Calculated properties

We ran r2SCAN on HSE06 geometries on the complex formed by a Ca-for-Ga substitution and an Al-for-Ga substitution in wurtzite gallium(III) nitride (charge +1, spin 1, about C1 symmetry, nucleus: Ga with 4 N at 1.91 to 1.98 Å, 4.07 Å from the atom with the most spin) and found that its CQ(⁶⁹Ga) is 19.3 MHz and its integrated spin magnetization in the atom's Voronoi volume is -0.005 electrons.